First-principles data

BaBiO3 (P-1) | DFT (PBEsol) | bulk modulus: 58 GPa [observed: BaBiO3 (C2/m): bulk modulus = 157 GPa (high-pressure X-ray diffraction)]
In<sub>22</sub>MnS<sub>48</sub>Sc<sub>8</sub>Tc (No. 146) | r2SCAN meta-GGA | energy of formation: -1.08 eV per atom
Ag2HgSiTe2Se2 (C2) | HSE06 with spin-orbit coupling where it matters, averaged at 300 K, over all directions | mean hole mass in HSE06: 0.47 mₑ
ZrTcN3 (Cmcm) | r2SCAN meta-GGA | shear modulus: 134 GPa | Young's modulus: 345 GPa
Mn23B6 (Fm-3m) | r2SCAN meta-GGA | shear modulus: 99 GPa | Young's modulus: 225 GPa
lithium beryllium oxide Li<sub>2</sub>BeO<sub>2</sub> (No. 122), neutral oxygen monovacancy, O-rich limit | r2SCAN meta-GGA | defect formation energy: 7.48 eV
K2S2O7 (C2/c), (100) surface | r2SCAN meta-GGA | ionization potential: 6.92 eV
LiFe2Al (I4/mmm) | r2SCAN meta-GGA | density: 4.87 g/cm³ | energy above competing phases: 190 meV/atom | cohesive energy: 3.61 eV/atom | states at Fermi level: 0.48 per eV per atom